Calculated properties

Compound	Symmetry	Functional	Result
ZrTaAg	P4/nmm	DFT (r2SCAN)	electrons per atom (filled shells, Zr 4d) 3.1; band centre from the Fermi level (filled shells, Zr 4d) -1.78 eV; electrons per atom (filled shells, Ta 5d) 4.1; band centre from the Fermi level (filled shells, Ta 5d) -1.63 eV; electrons per atom (filled shells, Ag 4d) 9.7; band centre from the Fermi level (filled shells, Ag 4d) -5.35 eV
C30H36Br2N2O4	P-1	r2SCAN+rVV10	electrons per atom (filled shells, N 2p) 3.3; band centre from the valence band top (filled shells, N 2p) -5.36 eV; electrons per atom (filled shells, Br 4p) 5.0; band centre from the valence band top (filled shells, Br 4p) -2.09 eV
Fr2NaScF6	Fm-3m	DFT (r2SCAN)	electrons per atom (filled shells, Sc 3d) 1.0; band centre from the valence band top (filled shells, Sc 3d) -1.68 eV; electrons per atom (filled shells, F 2p) 5.7; band centre from the valence band top (filled shells, F 2p) -0.89 eV
Rb3Ag2SnCl9	P-3m1	r2SCAN+rVV10	electrons per atom (filled shells, Sn 5p) 1.8; electrons per atom (filled shells, Cl 3p) 5.6; band centre from the Fermi level (filled shells, Cl 3p) -3.20 eV
Zr3Pt2AuZn3	P-62m	DFT (r2SCAN)	electrons per atom (filled shells, Zr 4d) 3.2; band centre from the Fermi level (filled shells, Zr 4d) -2.53 eV; electrons per atom (filled shells, Pt 5d) 8.9; band centre from the Fermi level (filled shells, Pt 5d) -4.11 eV; electrons per atom (filled shells, Au 5d) 9.6; band centre from the Fermi level (filled shells, Au 5d) -5.33 eV
BiPt3O8	P6_3mc	DFT (r2SCAN)	electrons per atom (filled shells, O 2p) 4.8; band centre from the Fermi level (filled shells, O 2p) -4.41 eV
Ca2MnAsO6	P21/m	r2SCAN+U	electrons per atom (filled shells, O 2p) 5.1; band centre from the valence band top (filled shells, O 2p) -2.74 eV
NaAgF4	I4/mcm	DFT (r2SCAN)	electrons per atom (filled shells, Ag 4d) 8.9; band centre from the valence band top (filled shells, Ag 4d) -3.02 eV; electrons per atom (filled shells, F 2p) 5.6; band centre from the valence band top (filled shells, F 2p) -2.15 eV